First-principles data

Task: estimate the r²SCAN+rVV10 result for a (10-1) slab of KNa2BiO4 (P2/c, #13).
Answer: semilocal ionisation energy 5.13 eV and semilocal electron affinity 3.32 eV